r2SCAN+D4 gives ordered NBr$_{0.5}$Cl$_{0.5}$ (space group No. 74) a ⁷⁹Br NQR frequency of 477.98 MHz.
r2SCAN+D4 gives AuTeBr7 (space group Cm) a ⁷⁹Br NQR frequency of 259.0 MHz.